Calculated properties

r2SCAN+D3(BJ) predicts that LiSe3S5 (P1) has a K0 of 23 GPa.
HSE06 predicts that BaZnAl3 (I-4m2) has a K0 of 52 GPa.
PET-MAD-S 1.6 (machine-learned potential) predicts that In2S2Se (Immm) has a K0 of 48 GPa.
rVV10 predicts that Sb4Se3 (R-3m) has a K0 of 38 GPa.
HISS predicts that Y2IrSi (Amm2) has a K0 of 101 GPa.
PBEsol predicts that TiAu4Al (Cmmm) has a K0 of 170 GPa.
PBEsol predicts that GaTi4SiC2 (P-6m2) has a K0 of 163 GPa.
PBEsol predicts that RuIr3O8 (R-3) has a K0 of 324 GPa.
MACE-MPA-0 (machine-learned potential) gives SnNiRhCd (F-43m) a K0 of 126 GPa.
PET-OMAD-S (machine-learned potential) predicts that MoTi4HfN6 (P4/mmm) has a K0 of 262 GPa.
r2SCAN+rVV10 predicts that Ti4S3Se3Te2 (P3m1) has a K0 of 34 GPa.
PBEsol predicts that Pt2YMg (P4/mmm) has a K0 of 126 GPa.
PBEsol gives Sn4Sr4AsP3 (Cm) a K0 of 35 GPa.
PBEsol gives GaAl2Ni2V (I4/mmm) a K0 of 169 GPa.
HISS predicts that Sn3Rh3Zr3Li2Na (Imm2) has a K0 of 139 GPa.
PBEsol predicts that BeZnS2 (Cm) has a K0 of 87 GPa.
PET-OMat-S (machine-learned potential) predicts that MgYNi2Bi2 (P-3m1) has a K0 of 75 GPa.
PBEsol predicts that CoRh5 (P4/mmm) has a K0 of 278 GPa.
PBEsol predicts that Hg2Cd2SeS2Te (Pm) has a K0 of 52 GPa.
r2SCAN+D3(BJ) predicts that Pt4Se3S5 (Pm) has a K0 of 48 GPa.
MACE-MPA-0 (machine-learned potential) gives AlGaPtRu (F-43m) a K0 of 224 GPa.
PBEsol gives GaScO3 (R32) a K0 of 201 GPa.
LDA predicts that AlInSc2N4 (Cmmm) has a K0 of 219 GPa.
Stillinger-Weber (force field) predicts that Zn3HgSSeTe2 (Cm) has a K0 of 68 GPa.